| compound | symmetry | case | theory | remark | result |
|---|---|---|---|---|---|
| orthorhombic SbAsSe3 | No. 62 | - | r2SCAN+rVV10 | - | incompressibility 25 GPa |
| tetragonal Ti8Si | No. 139 | (301) slab | DFT-r2SCAN | - | E_vac − EF 4.45 eV |
| orthorhombic AlMg4Sc3 | No. 71 | (011) slab | DFT-r2SCAN | - | E_surf 1.07 J/m^2 |
| Sb8Se3 | R-3m | (01-15) surface | DFT-r2SCAN | - | E_vac − EF 4.34 eV |
| triclinic InBi15O24 | No. 1 | - | r2SCANh | - | computed SOC-corrected band gap 3.26 eV; crystal density 8.39 g/cm3; decomposition energy (negative if stable) 34 meV/atom |
| TeOF2 | P21 | - | DFT-r2SCAN | - | r2SCAN-calculated ε_inf 3.24 |
| rhombohedral Nb4SnBa6O18 | No. 166 | - | DFT-r2SCAN | - | magnetization M 0.00 μB/atom |
| L12 Pd3Ti | - | (111) slab, sites: 2 | RPA, on RPBE's structures | - | hydrogen adsorption energy in the random phase approximation -0.61 eV; RPA adsorption energy of CO -0.95 eV; adsorption energy difference (H minus CO) in the random phase approximation 0.34 eV |
| La6RuBi2 | P-62m | - | r2SCAN+rVV10 | - | elongation of the equilibrium morphology 1.07; equilibrium crystal shape (ECS) flatness 1; area fraction of the dominant facet family in the Wulff shape 32 %; weighted surface energy of the Wulff shape 0.88 J/m^2; energy of formation of a 5 nm nanocrystal -0.469 eV atom⁻¹; sphericity of the equilibrium crystal shape 0.97 |
| Bi4Ir6O19 | I23 | - | DFT-r2SCAN | - | crystal density 10.47 g/cm3; decomposition energy (negative if stable) 99 meV/atom; cohesive energy per atom 4.61 eV atom⁻¹; density of states at the Fermi level 0.21 per eV per atom |
| orthorhombic La2Te2S | No. 36 | - | r2SCAN+rVV10 | - | formation energy -2.07 eV atom⁻¹ |
| luzonite-type In0.25Ga0.75As | - | (331) slab | r2SCAN+rVV10 | may be polar | E_surf 0.95 J/m^2 |
| CoHf2N2 | I4/mmm | - | DFT-r2SCAN | - | shear modulus G 169 GPa; elastic modulus 417 GPa |
| Ca2Bi2Se5 | P-3m1 | (0001) surface | the study of adsorption in HSE06+D4 (starting from r2SCAN+rVV10's structures) | - | CO adsorption energy (HSE06+D4) -0.10 eV |
| tetragonal Co2PuB2 | No. 139 | - | DFT-r2SCAN | - | incompressibility 143 GPa |
| cubic GeV4Te8 | No. 216 | (100) slab | DFT-r2SCAN | - | E_surf 0.21 J/m^2 |